Calculated properties

| formula | symmetry | case | method | remark | isotropic hyperfine parameter a for ²⁷Al [MHz] | axial part b of the aluminum-27 hyperfine interaction (A∥ = A_iso + 2b) [MHz] |
|---|---|---|---|---|---|---|
| w-AlN | - | S-Hf pair (SN–HfAl), charge 0, spin 1, about C3v symmetry, nucleus: Al with 4 N at 1.84 to 1.91 Å, 3.2 Å from the atom with the most spin, mean of 6 alike | r²SCAN on HSE06 geometries | the isotropic part lacks core polarization | 2.97 | -0.61 |
| alpha-Al2O3 | R-3c | C on O's site next to Ga on Al's site, charge 0, spin 1, about C1 symmetry, nucleus: Al with 5 O at 1.85 to 1.99 Å and 1 C at 1.94 Å, 1.94 Å from the atom with the most spin | DD-PBE0 on HSE06 geometries | the isotropic part lacks core polarization | 9.55 | 4.25 |
| monoclinic Ga2O3 | - | Ti-Al pair (TiGa–AlGa), charge 0, spin 1/2, on the Ga site with 6 O at a mean 2.00 Å and the Ga site with 6 O at a mean 2.00 Å, about C1 symmetry, nucleus: Al with 6 O at 1.87 to 2.00 Å, part of the defect, 3.04 Å from the atom with the most spin | PBEsol on HSE06 geometries | rough, as it's sensitive to the k-mesh; the isotropic part lacks core polarization | 46.8 | 0.81 |
| ordered Hf0.5Zr0.5O2 | Pc | Y-Al pair (YZr–AlZr), polar orthorhombic phase, Hf and Zr in alternate (001) planes, charge -1, spin 1/2, about C1 symmetry, nucleus: Al with 6 O at 1.91 to 2.01 Å, part of the defect, 1.91 Å from the atom with the most spin | hybrid DFT (HSE06) | this charge is never the stable one; the isotropic part lacks core polarization | -29.3 | 0.98 |
| 4H-SiC | - | F-Al pair (FC–AlSi), 4H polytype, charge +1, spin 1/2, on the hexagonal site of Si and the quasi-cubic site of C, about Cs symmetry, nucleus: Al with 3 C at 1.93 to 1.95 Å and 1 F at 1.95 Å, part of the defect, 3.43 Å from the atom with the most spin | r²SCAN on HSE06 geometries | this charge is never the stable one; the isotropic part lacks core polarization | 8.86 | 2.81 |
| monoclinic ZrO2 | P21/c | Ge-Al pair (GeZr–AlZr), charge 0, spin 1/2, about C1 symmetry, nucleus: Al with 6 O at 1.88 to 2.01 Å, part of the defect, 1.93 Å from the atom with the most spin | DD-PBE0 on HSE06 geometries | a lower, rearranged state exists; the isotropic part lacks core polarization | -21.1 | 1.11 |